Simulation summary

| Compound | Symmetry | Case | Method | Remark | Result |
|---|---|---|---|---|---|
| Pd<sub>5</sub>HgIn<sub>4</sub> | R-3m, no. 166 | - | r2SCAN, for the best-conducting or the mean polarisation | - | lowest plasmon energy for the most conductive or the average polarisation 11.29 eV |
| SrAlSn | P3m1, no. 156 | - | r2SCAN, for the best-conducting or the mean polarisation | above a zero of ε1 at 0.94 eV that is too damped to count | lowest plasmon energy for the most conductive or the average polarisation 11.78 eV |
| rubidium auride | P6<sub>3</sub>/mmc, no. 194 | - | r2SCAN, for the best-conducting or the mean polarisation | above a zero of ε1 at 3.81 eV that is too damped to count | lowest plasmon energy for the most conductive or the average polarisation 6.21 eV |
| Pt4CuAl7 | P-43m | - | r2SCAN, for the best-conducting or the mean polarisation | - | lowest plasmon energy for the most conductive or the average polarisation 17.33 eV |
| RbZr<sub>3</sub>C<sub>2</sub>O<sub>2</sub> | R-3m, no. 166 | wavelength: 633, thickness: 10 | PBEsol, for the best-conducting or the mean polarisation | - | lowest plasmon energy for the most conductive or the average polarisation 1.24 eV; threshold energy for interband transitions to give ε″ = 1 (most conductive or averaged polarisation) 1.24 eV |
| C14 zirconium dialuminide | - | - | r2SCAN, for the best-conducting or the mean polarisation | - | lowest plasmon energy for the most conductive or the average polarisation 16.62 eV |
| niobium diselenide | Fd-3m, no. 227 | - | r2SCAN, for the best-conducting or the mean polarisation | - | lowest plasmon energy for the most conductive or the average polarisation 20.63 eV |
| Cs<sub>4</sub>Ag<sub>3</sub>Cl<sub>3</sub> | R-3m, no. 166 | wavelength: 633, thickness: 10 | r2SCAN, for the best-conducting or the mean polarisation | - | lowest plasmon energy for the most conductive or the average polarisation 2.39 eV; threshold energy for interband transitions to give ε″ = 1 (most conductive or averaged polarisation) 0.53 eV |
| NbPd<sub>2</sub> | Immm, no. 71 | - | r2SCAN+rVV10, for the best-conducting or the mean polarisation | - | lowest plasmon energy for the most conductive or the average polarisation 10.69 eV |
| MgPtGe | Pnma, no. 62 | wavelength: 633, thickness: 10 | PBEsol, for the best-conducting or the mean polarisation | above a zero of ε1 at 3.03 eV that is too damped to count | lowest plasmon energy for the most conductive or the average polarisation 15.92 eV |
| Y2Tl3O2 | I4/mmm | wavelength: 633, thickness: 10 | r2SCAN+rVV10, for the best-conducting or the mean polarisation | - | lowest plasmon energy for the most conductive or the average polarisation 12.51 eV |
| Ba<sub>2</sub>Pd<sub>4</sub>Sb<sub>2</sub>Te | P-3m1, no. 164 | - | r2SCAN, for the best-conducting or the mean polarisation | above a zero of ε1 at 2.32 eV that is too damped to count | lowest plasmon energy for the most conductive or the average polarisation 10.76 eV |
| RbMoO<sub>3</sub> | Pm-3m, no. 221 | - | r2SCAN, for the best-conducting or the mean polarisation | - | lowest plasmon energy for the most conductive or the average polarisation 2.04 eV |
| Y2PbC | P63/mmc | - | r2SCAN+rVV10, for the best-conducting or the mean polarisation | - | lowest plasmon energy for the most conductive or the average polarisation 13.16 eV |
| Sc<sub>2</sub>HfSe<sub>3</sub>S | Amm2, no. 38 | - | r2SCAN+rVV10, for the best-conducting or the mean polarisation | above a zero of ε1 at 1.74 eV that is too damped to count | lowest plasmon energy for the most conductive or the average polarisation 19.60 eV |
| Li<sub>2</sub>MgPb<sub>3</sub> | P-3m1, no. 164 | - | r2SCAN, for the best-conducting or the mean polarisation | - | lowest plasmon energy for the most conductive or the average polarisation 3.28 eV |